Simulation summary

Sb2Te3 on BiOI / HSE06 with r2SCAN's spin-orbit shift / theoretical lower sheet's gap: 2.015 eV / theoretical upper sheet's gap: 0.718 eV
monolayer GeH stacked on monolayer PtSTe / HSE06 with r2SCAN's spin-orbit shift / theoretical lower sheet's gap: 1.230 eV / theoretical upper sheet's gap: 1.952 eV
monolayer SnS₂ stacked on monolayer MoSeS / HSE06 with r2SCAN's spin-orbit shift / theoretical lower sheet's gap: 1.938 eV / theoretical upper sheet's gap: 2.457 eV
monolayer WSTe stacked on monolayer MoₓW₁₋ₓSe₂ (x = 0.5) / HSE06 with r2SCAN's spin-orbit shift / theoretical lower sheet's gap: 1.759 eV / theoretical upper sheet's gap: 1.649 eV
monolayer phosphorene stacked on monolayer MoSSe / HSE06 with r2SCAN's spin-orbit shift / theoretical lower sheet's gap: 1.938 eV / theoretical upper sheet's gap: 1.554 eV
monolayer WSeTe stacked on monolayer MoSeTe / HSE06 with r2SCAN's spin-orbit shift / theoretical lower sheet's gap: 1.592 eV / theoretical upper sheet's gap: 1.493 eV
monolayer CdI₂ stacked on monolayer GaSe / HSE06 with r2SCAN's spin-orbit shift / theoretical lower sheet's gap: 2.983 eV / theoretical upper sheet's gap: 3.116 eV
PtTeS on SnS2 / HSE06 with r2SCAN's spin-orbit shift / theoretical lower sheet's gap: 2.457 eV / theoretical upper sheet's gap: 1.230 eV
monolayer MoSeS stacked on monolayer MoTe₂ / HSE06 with r2SCAN's spin-orbit shift / theoretical lower sheet's gap: 1.367 eV / theoretical upper sheet's gap: 1.938 eV
monolayer phosphorene stacked on monolayer In2Se3-tet / HSE06 with r2SCAN's spin-orbit shift / theoretical lower sheet's gap: 1.504 eV / theoretical upper sheet's gap: 1.554 eV
monolayer WSeS stacked on monolayer HfS₂ / HSE06 with r2SCAN's spin-orbit shift / theoretical lower sheet's gap: 2.007 eV / theoretical upper sheet's gap: 1.904 eV
SnSe on PtSe2 / HSE06 with r2SCAN's spin-orbit shift / theoretical lower sheet's gap: 1.741 eV / theoretical upper sheet's gap: 1.510 eV
GaGeTe on SnS / HSE06 with r2SCAN's spin-orbit shift / theoretical lower sheet's gap: 2.126 eV / theoretical upper sheet's gap: 1.585 eV
WSi2N4 on GaSe / HSE06 with r2SCAN's spin-orbit shift / theoretical lower sheet's gap: 2.983 eV / theoretical upper sheet's gap: 2.730 eV
monolayer HfNI stacked on monolayer MoSe₂ / HSE06 with r2SCAN's spin-orbit shift / theoretical lower sheet's gap: 1.795 eV / theoretical upper sheet's gap: 1.367 eV
monolayer MoₓW₁₋ₓTe₂ (x = 0.5) stacked on monolayer PtTe₂ / HSE06 with r2SCAN's spin-orbit shift / theoretical lower sheet's gap: 0.646 eV / theoretical upper sheet's gap: 1.286 eV
monolayer MoS₂ stacked on monolayer phosphorene / HSE06 with r2SCAN's spin-orbit shift / theoretical lower sheet's gap: 1.554 eV / theoretical upper sheet's gap: 2.074 eV
monolayer MoₓW₁₋ₓSe₂ (x = 0.5) stacked on monolayer MoS₂ / HSE06 with r2SCAN's spin-orbit shift / theoretical lower sheet's gap: 2.074 eV / theoretical upper sheet's gap: 1.759 eV
monolayer PdS₂ stacked on monolayer HfSe₂ / HSE06 with r2SCAN's spin-orbit shift / theoretical lower sheet's gap: 1.132 eV / theoretical upper sheet's gap: 2.214 eV
monolayer PtTeS stacked on monolayer HfS₂ / HSE06 with r2SCAN's spin-orbit shift / theoretical lower sheet's gap: 2.007 eV / theoretical upper sheet's gap: 1.230 eV
monolayer GeSe stacked on monolayer TiNBr / HSE06 with r2SCAN's spin-orbit shift (remark: unreliable, as it has next to no gap) / theoretical lower sheet's gap: 1.597 eV / theoretical upper sheet's gap: 1.819 eV
monolayer PtSeTe stacked on monolayer WTeS / HSE06 with r2SCAN's spin-orbit shift / theoretical lower sheet's gap: 1.649 eV / theoretical upper sheet's gap: 1.131 eV
monolayer BiOBr stacked on monolayer GeS / HSE06 with r2SCAN's spin-orbit shift / theoretical lower sheet's gap: 2.380 eV / theoretical upper sheet's gap: 3.083 eV
monolayer SnS₂ stacked on monolayer MoO₃ / HSE06 with r2SCAN's spin-orbit shift / theoretical lower sheet's gap: 3.037 eV / theoretical upper sheet's gap: 2.457 eV